Si–La–Y–Al–O glass (18.8 at.% Si, 8 at.% La, 6.2 at.% Y, 3.3 at.% Al and 63.8 at.% O)
functional: r²SCAN
remark: a learned potential made the glass
static dielectric constant: 10.4

Zr–Sc–O glass (31.6 at.% Zr, 2 at.% Sc and 66.3 at.% O)
functional: r2SCAN with HSE06's shift
remark: a learned potential made the glass
computed Tauc gap: 5.06 eV
refractive index at 633 nm: 2.193

amorphous Hf50Mg37Ti13 oxide
functional: r²SCAN
remark: a learned potential made the glass
static dielectric constant: 18.3

amorphous Nb60La35Ti5 oxide
functional: r2SCAN with HSE06's shift
remark: a learned potential made the glass
computed Tauc gap: 4.39 eV
refractive index at 633 nm: 2.124